DFT results

Calculations on orthorhombic Zn3MgSe3Te (Amm2, #38) (-3% biaxial strain parallel to (001)) with GGA-PBEsol (remark: doubtful) yield an average electronic part of the relative permittivity of 7.119 and a n_avg (long-wavelength limit, mean over directions) of 2.668.